Calculated properties

Crystal & System & Functional & Remark & Passivation reaction energy (negative if exothermic) exchanging atoms with N2 molecules and graphite (Fermi level at mid-gap of 4H-SiC) [eV] \\
\hline
a Si vacancy with N in place of C beside it near the interface of SiO2 on the polar faces of 4H-SiC & 3.2 Å into the 4H-SiC from interface 1, the Si face, (0001), of 4H-SiC against SiO2 & r2SCAN & one site in one model; not checked against measurements & -3.01 \\